Calculated properties

Within EAM (force field), WMoAl10 (P312) (remark: without LO-TO splitting) is found to have a top optical phonon of 280 cm-1.

rhombohedral Al2PSb (R3m) (-2.4% equibiaxial strain in (11-20), other strain components zero) was studied in PBEsol, where its mean distance to the nearest neighbour equals 2.407 Å, its shortest distance from Al to its first shell of neighbours equals 2.333 Å and its longest distance from Al to its first shell of neighbours equals 2.605 Å.